Compound & System & Method & Remark & Result \\
\hline
clean GaP(001)-(2×4), heterodimer-terminated & reaction Si2H6(g) → SiH3* + SiH3* (dissociative adsorption; SiH3 goes to the Ga atom and SiH3 to the P atom) at the two atoms of one dimer (bare Ga and bare P), simulation cell of area 2.36 nm² & r²SCAN+rVV10 & the path's product lies well above the lowest; charges from the smooth valence density & combined Bader charge of the gas-phase-derived atoms in the adsorbed product state 0.15 e \\
Ge(100)-(2×1):H with one H per dimer atom & etch step (*Ge)2(*GeH)Ge(NH2) + HCl(g) → (*Ge)2GeCl(NH2) + *GeH2 (HCl breaking the Ge-Ge dimer bond), in-plane cell area of 1.28 nm² & r²SCAN+rVV10 & this method missed its lab check on barriers; a higher saddle may lie on the way; a proton is already shared or passed in the adsorbed state & activation energy from the adsorbed state 1.77 eV \\
amorphous SiO2 surface carrying 4.1 × 10¹⁴ OH/cm² & band of the Si-O stretch of OH bonded to Si (3 modes per cell) at the reacting site before the step O-H* + O-Hf(OH)3* → (O)2Hf(OH)2* + H2O (earlier: HfCl4 binds at O-H and loses Cl as HCl, then H2O replaces the grafted group's Cl with OH, releasing HCl (three times)), simulation cell of 1.5 nm² & rev-vdW-DF2 & one small patch, and a learned potential made the glass & mean bond distance of the stretching bonds 1.620 Å \\
Nb–O bond cleavage in NbO(OH)2-ONbO(OH)2 (a cluster model of Nb2O5) by HF2⁻ in aqueous solution & alternative path (not the lowest found) with the incoming ligand adding to the metal first, 3 extra explicit waters, 1 M etchant & PBE0-D3(BJ)/SMD//B3LYP-D4 & this method missed its lab check; rough, as a constrained structure stands in for a saddle; the metal has fewer neighbors than in many solids, so may react far more easily than its film; the metal may hold too few waters; ωB97M-V's barriers on metals are below measured ones; forms with a further bridge, which can be much lower, were left out & largest free energy barrier at 25 °C measured from the reactants or any preceding minimum 54.6 kJ/mol \\